First-principles data

formula & space group & system & method & remark & result & observed \\
\hline
Pb$_3$Zr$_2$TiO$_9$ & Cm, no. 8 & Bi$_\text{Pb}$ defect (7-fold site), 1 in 9 & MACE-MPA-0 (machine-learned potential) & - & substitution energy 0.51 eV & - \\
Pd$_3$Ni(100) surface & I4/mmm, no. 139 & 7.6 Å film & HSE03 & doubtful: the cells may be in different spin or electronic states, so their differences needn't come from the stated change & magnetic moment 0.55 μB per atom & - \\
Au2Cu3InSn6 & Cm & neutral Sn vacancy (next to 2 Au, 3 Cu, 1 In and 3 Sn), 36-atom cell & r²SCAN & - & density of states within about 0.4 eV of the Fermi level 0.367 states/eV per atom & - \\
Mg$_2$Si & Fm$\bar{3}$m, no. 225 & Cl$_\text{Si}$ defect, 1 in 16 & vdW-DF & doubtful & calculated widest gap near the Fermi level 0.301 eV & undoped Mg2Si (antifluorite, Fm-3m): band gap 0.77 eV (0 K, indirect) \\